Rb₂YTe₂F (Cmmm, No. 65); PET-MAD-S 1.6 (machine-learned potential); formation energy from the elements: -1.85 eV per atom
Ti₄VCN₄ (R3m, No. 160); AM05 (remark: doubtful: it includes the strain energy of another functional's geometry); formation energy from the elements: -1.54 eV per atom
MoGe (molybdenum germanide) (P2₁3, No. 198); PBEsol; formation energy from the elements: -0.18 eV per atom
intermetallic NiAu₂InSn (P3m1, No. 156); MS2 (remark: doubtful: it includes the strain energy of another functional's geometry); formation energy from the elements: -0.02 eV per atom
Cr₃MnSe₄ (chromium manganese selenide) (P2/m, No. 10); PET-OMat-S (machine-learned potential) (remark: not the ground state); formation energy from the elements: -0.31 eV per atom
elpasolite cesium lithium lanthanum bromide; MACE-MPA-0+D3(BJ) (machine-learned potential); formation energy from the elements: -2.16 eV per atom
TiMoS₃Se (P3m1, No. 156); MACE-MPA-0 (machine-learned potential) (remark: doubtful: it includes the strain energy of another functional's geometry); formation energy from the elements: -0.90 eV per atom
SnPtS₄ (tin platinum sulfide) (P3m1, No. 156); PBE+D3(BJ); formation energy from the elements: -0.49 eV per atom
intermetallic CoCuAl (F4̄3m, No. 216); PBEsol; formation energy from the elements: 0.26 eV per atom
sulvanite Cu3NbSe4 (P-43m); LDA; formation energy from the elements: -0.48 eV per atom
InZn₄VO₇ (indium zinc vanadium oxide) (P6₃/mmc, No. 194); PBE+U; formation energy from the elements: -1.92 eV per atom
Ba2PbGeO6 (P4/mmm); r2SCAN+rVV10 (remark: doubtful: it includes the strain energy of another functional's geometry); formation energy from the elements: -2.24 eV per atom
Y₃InN₄ (yttrium indium nitride) (R3̄m, No. 166); PBE+SOC (remark: doubtful: it includes the strain energy of another functional's geometry); formation energy from the elements: -1.23 eV per atom
Sc₂YInO₆ (scandium yttrium indium oxide) (Cm, No. 8); LDA; formation energy from the elements: -3.42 eV per atom
Hg₃Se₂Te (Imm2, No. 44); PBE (remark: doubtful); formation energy from the elements: -0.23 eV per atom
CdGe₂Cl₆ (P3̄m1, No. 164); rVV10; formation energy from the elements: -1.10 eV per atom